Q: What does r2SCAN+rVV10 give for the (100) face of tetragonal Co1 Ni1 Pt2 (I4/mmm, #139) (t_film = 5.7 Å) (remark: doubtful: it includes the strain energy of another functional's geometry)?
A: The surface energy is 2.57 J/m2.

Q: What does HSE give for a neutral Y vacancy (3-fold site) in Y10Ga3As3 (P-62m) (32-atom cell)?
A: The density of states within about 0.4 eV of the Fermi level is 0.507 states/eV per atom.

Task: estimate the GAM result for a neutral Si vacancy in orthorhombic Pt1 Si1 Y2 (Amm2, #38) (periodic cell with 24 atoms).
Answer: density of states within about 0.4 eV of the Fermi level 0.731 states/eV per atom

Q: What does HSE give for a Nb substitutional on vanadium in trigonal C2 P2 Ti3 V1 (P3m1, #156) (substitution level 1/4)?
A: The substitution energy is -0.12 eV.

Q: What does OFR2 give for the (0001) face of trigonal Rh2 Sc3 (P3̄m1, #164) (t_film = 5.5 Å) (remark: doubtful: it includes the strain energy of another functional's geometry)?
A: The surface energy is 1.01 J/m2.

Task: estimate the GGA-PBEsol result for monoclinic Ba1 Cu4 P2 (C2/m, #12).
Answer: volume 16.7 Å³/atom

Task: estimate the r²SCAN result for a neutral Pd vacancy in a sheet of Ge1 Pd1 Se4 (periodic cell with 36 atoms).
Answer: height between the outermost atoms 3.019 Å, mean outward shift of the defect site's first shell of neighbours 0.144 Å and largest shift of a host atom 0.250 Å

Task: estimate the HISS result for the (100) surface of YAgS2 (P2/m) (6.5 Å film).
Answer: electron affinity 2.37 eV

Q: What does HSE12 give for the neutral H interstitial in hexagonal Bi2 Sc6 Zn1 (P6̄2m, #189) (periodic cell with 27 atoms)?
A: The density of states within about 0.4 eV of the Fermi level is 0.618 states/eV per atom.

Task: estimate the r²SCAN result for a Pd substitutional on Ni (next to 4 Co, 2 Fe, 2 Mn and 4 Ni) in tetragonal Co2 Fe1 Mn1 Ni4 (P4̄m2, #115) (substitution level 1/16).
Answer: density of states within about 0.4 eV of the Fermi level 0.661 states/eV per atom, spin polarisation near the Fermi level -52.86 %, net spin moment of the cell 50.5 μB and largest spin moment on one atom 3.604 μB

Task: estimate the GAM result for the (001) face of cubic Hf1 Po1 (Fm3̄m, #225) (t_film = 5.9 Å) (remark: doubtful).
Answer: density of states within about 0.2 eV of the Fermi level 0.828 states/eV per atom

Q: What does PET-OMat-S (machine-learned potential) give for the (101) face of tetragonal Au1 Co1 Sn4 (P4/mmm, #123) (t_film = 3.7 Å)?
A: The surface energy is 0.49 J/m2.

Task: estimate the GGA-PBEsol result for neutral interstitial Zn in trigonal Cd2 S5 Se3 Zn6 (P3m1, #156) (supercell size: 48 atoms, reference: pure elements) (remark: doubtful: the cells may differ in a second way, such as a distortion that only some of them made, so their differences needn't come from the stated change).
Answer: defect formation energy 2.58 eV

Task: estimate the GGA-PBEsol result for CdZn2O3 (Cmc21).
Answer: energy of formation -1.32 eV/atom

Task: estimate the rVV10 result for an As substitutional on S (site 1 of 3) in trigonal Pt4 S3 Se7 Ti1 (P3m1, #156) (substitution level 1/9).
Answer: density of states within about 0.4 eV of the Fermi level 0.327 states/eV per atom

Q: What does MS0 give for Pd4S (P-421c)?
A: The density of states within about 0.4 eV of the Fermi level is 0.611 states/eV per atom.

Task: estimate the r2SCAN+D3(BJ)-ATM result for monoclinic O6 Th1 Zr2 (C2/m, #12).
Answer: mean electron mass 1.70 m_e

Q: What does HSE give for orthorhombic ordered Zr₃Se₀.₅S₁.₅ (Amm2, #38)?
A: The energy of formation is -1.34 eV/atom.

Q: What does GGA-PBEsol give for Sr4Ni4Sb3AsN2 (P1)?
A: The volume is 20.3 Å³/atom.

Task: estimate the HSE result for a neutral Si-on-Sn antisite defect in monoclinic C1 Si10 Sn1 (Pm, #6) (supercell size: 72 atoms, reference: pure elements) (remark: doubtful: it includes the strain energy of another functional's geometry).
Answer: defect formation energy -0.51 eV

Q: What does HSE give for a S substitutional on As in hexagonal ordered AlP₀.₅As₀.₅ (P6̄m2, #187) (substitution level 1/9) (remark: doubtful)?
A: The density of states within about 0.4 eV of the Fermi level is 0.067 states/eV per atom.

Q: What does PET-MAD-S 1.6 (machine-learned potential) give for the (110) face of tetragonal Pd5 Ta1 Zn4 (P4/mmm, #123) (t_film = 8.0 Å)?
A: The surface energy is 1.60 J/m2.

Q: What does HSE12 give for a nanosheet of monoclinic Br6 Mn1 V2 (C2/m, #12) (2L) (remark: not the ground state)?
A: The ionization energy is 6.86 eV.

Task: estimate the DFT-LDA result for the (010) face of orthorhombic ordered Ge₀.₇₅Si₀.₂₅ (Pmm2, #25) (13.0 Å slab, dangling bonds saturated with H).
Answer: ionization energy 3.83 eV

Task: estimate the r2SCAN+D3(BJ)-ATM result for the (110) face of double perovskite Ba₂CdTeO₆ (t_film = 11.8 Å).
Answer: ionization energy 5.94 eV

Q: What does BEEF-vdW give for neutral interstitial Sn in orthorhombic Ge2 Nb5 Sn1 (Fmmm, #69) (supercell size: 32 atoms, reference: pure elements) (remark: doubtful: it includes the strain energy of another functional's geometry)?
A: The defect formation energy is 5.45 eV.

Task: estimate the r²SCAN result for the neutral O interstitial in cubic Mg1 Rh4 Sr1 (F4̄3m, #216) (periodic cell with 24 atoms).
Answer: density of states within about 0.4 eV of the Fermi level 0.939 states/eV per atom

Task: estimate the HSE result for the (100) face of orthorhombic Rh2 Si1 (Pnma, #62) (t_film = 8.0 Å) (remark: doubtful: it includes the strain energy of another functional's geometry).
Answer: surface energy 2.36 J/m2

Task: estimate the r2SCAN+D3(BJ) result for Al2Te2S3 (C2/m).
Answer: lattice constant a 13.43 Å, lattice constant b 3.755 Å, lattice constant c 8.830 Å, density 3.736 g/cm³, mean distance to the nearest neighbour 2.436 Å and β of the conventional cell 126.0 °

Task: estimate the HISS result for the (010) face of orthorhombic Al2 Fe3 (Fdd2, #43) (t_film = 9.2 Å).
Answer: net moment 1.58 μB/atom

Task: estimate the HSE result for a neutral Pd-on-Ta antisite in Ta3Pd (Pm-3n) (32-atom cell).
Answer: density of states within about 0.4 eV of the Fermi level 0.657 states/eV per atom

Task: estimate the DFT-LDA result for the (010) surface of KZrSe2F (P21/m) (3.8 Å film) (remark: doubtful: it includes the strain energy of another functional's geometry).
Answer: surface energy 0.49 J/m2